crystal	space group	case	functional	remark	result
amorphous phase of In-Ga-Zn-O with 4:1:1 cation stoichiometry	-	O atom (bonded to 2 In and 2 Ga; 3.64 Å from the defect) at interstitial H (charge -1; as H on metal; nearest metals Zn at 1.6 Å, In at 1.8 Å, In at 3.0 Å, Ga at 3.2 Å and In at 3.2 Å)	r²SCAN	such values missed their lab check; a learned potential made the glass; usually not the lowest form at this charge	¹⁷O QCC (C_Q) -2.41 MHz; electric field gradient asymmetry parameter 0.62
amorphous InGaZnO4 cooled from the melt at 270 K/ps	-	O atom (bonded to 2 In and 1 Ga; 3.56 Å from the defect) at interstitial H (charge -1; as a hydroxyl; nearest metals Zn at 2.6 Å, In at 2.6 Å, In at 2.7 Å, Ga at 3.0 Å and In at 3.4 Å)	r²SCAN	not checked against measurements; a learned potential made the glass; metals trap two of the electrons, and in HSE06 such forms are almost never as stable as charge +1; without the cell's charged background, about 0.2 eV higher per unit of positive charge; with the core hole its sign may differ	initial-state ΔBE(O 1s) vs. the O mean in the defect-free film -0.30 eV; defect-induced initial-state shift in the O 1s binding energy of the same atom -0.36 eV
a-HfO2 (6.7 OH/nm²)	-	reaction [C4H10N]* + HfCl4 → Cl* + [C4H10N]HfCl3 at a full inhibitor layer of butylamine (bound by BuNH2 + OH* → C4H10N* + H2O; 4.2 per nm²), less one molecule per cell,, 1.19 nm² cell	ωB97M-V//r2SCAN+rVV10	not checked against measurements; one patch of a glass that a learned potential made	net reaction energy with reactants and products at infinite separation -0.21 eV
perovskite SrSnO3	-	(001) film at -1% biaxial strain, space group P21/m, pseudocubic axes a ≤ b	PBEsol on r2SCAN+rVV10 geometries	this method missed its lab check	electronic contribution to the permittivity along a 4.38; high-frequency relative permittivity ε∞ in the b direction 4.37; ε∞ along c 4.42
reaction SiCl4(g) + e⁻ → SiCl3(g) + Cl⁻(g)	-	-	PBE0-D3(BJ)//ωB97X-D3(BJ)	not checked against measurements	thermodynamic energy threshold E_thr at 0 K 1.03 eV
silylated SiO2 (α-cristobalite, (101) face) with 2.4 –OSi(CH₃)₃ and 2.4 residual OH per nm²	-	C atom (in a molecule with no bond to the surface; bonded to 2 C and N) of intact adsorbed aniline, coverage 0.61 per nm²	r2SCAN ΔSCF on r2SCAN+rVV10 geometries	not checked against measurements; one of several forms of this termination	ΔBE(C 1s) vs. C bonded to N and 2 C in C6H5NH2(g) -0.95 eV; initial-state part of the C 1s shift (relative to C bonded to N and 2 C in gaseous aniline) -0.06 eV; final-state (screening) part of the C 1s shift (relative to C bonded to N and 2 C in gaseous aniline) -0.89 eV
diamond cubic Si	Fd-3m	vacancy of Si next to a vacancy of Si, charge -1, spin 1/2, about Cs symmetry, nucleus: Si with 4 Si at 2.36 Å, 9.69 Å from the atom with the most spin	PBEsol on HSE06 geometries	the ground state is unsure; may not be the lowest state of this charge; another electronic state than HSE06's; may be spin-contaminated; not the lowest state that a search found	net spin within the atom's Voronoi cell -0.001 electrons
pristine (10-10) facet of β-phase Si3N4	-	surface N atom (bonded to 3 Si; 2.0 Å below the adsorbate-free surface's top heavy atom; N-Si 1.73 to 1.77 Å) beside reacted HfCl4 (split into Cl2Hf (on N and Si) and 2 × Cl (on Si)), coverage 0.76 per nm²	r2SCAN ΔSCF on r2SCAN+rVV10 geometries	its lab check passed, but had no case like this; other products may be lower	N 1s binding energy (referenced to the vacuum level of the adsorbate-free surface, calibrated to one measured line) 403.57 eV; N 1s binding energy shift relative to the substrate peak 0.06 eV; N 1s initial-state shift vs. the substrate line 0.14 eV; final-state contribution to the N 1s core-level shift relative to the substrate peak -0.08 eV